## antipolar o-Hf0.5Zr0.5O2 (Pbca) doped with 3.12 cat.% La and with F on 1.56% of the anion sites, fully relaxed, single Zr16Hf15LaO63F SQS
r2SCAN meta-GGA results
remark: not checked against measurements
energy relative to the polar Pca21 phase: -11.8 meV per formula unit